First-principles data

regular Si-N bond in the near-interface region between nitrided SiO$_{2}$ and the polar faces of 4H-SiC, 1.6 Å into the amorphous SiO2 from interface 1, the Si face, (0001), of 4H-SiC against nitrided SiO2, total charge 0, reaction: Si-N + H2 → Si-H + H-N
functional: RPBE
remark: one path at one site in one model; may include a change elsewhere in the stack; not checked against measurements
initial-state energy on the reaction path, measured from the bare neutral site and isolated H$_{2}$: 0.17 eV
E$_{TS}$ − E(site⁰) − E(H$_{2}$, gas): 2.57 eV
FS energy referenced to the separated reactants, neutral site and gas-phase H$_{2}$: 1.28 eV